First-principles data

LaAu2GaAl4 (space group P4/nmm) by DFT-r2SCAN -> elastic modulus c11 160 GPa, elastic modulus c12 72.3 GPa, elastic modulus c13 70.7 GPa, elastic modulus c33 172 GPa, elastic modulus c44 62.2 GPa, elastic modulus c66 77.5 GPa
Al4Pd2ScY (space group Amm2, orthorhombic) by DFT-r2SCAN -> elastic modulus c44 46.0 GPa, elastic modulus c55 67.1 GPa, elastic modulus c66 95.4 GPa
Li6CuB4O10 (space group P-1) by DFT-r2SCAN -> elastic modulus c24 -19.3 GPa, elastic modulus c25 6.1 GPa, elastic modulus c26 -32.8 GPa, elastic modulus c34 20.1 GPa, elastic modulus c35 -24.2 GPa, elastic modulus c36 -8.6 GPa
Ca4P6O19 (space group P-1, triclinic) by DFT-r2SCAN -> elastic modulus c44 26.8 GPa, elastic modulus c55 36.7 GPa, elastic modulus c66 18.3 GPa, elastic modulus c14 -1.6 GPa, elastic modulus c15 -5.8 GPa, elastic modulus c16 -3.2 GPa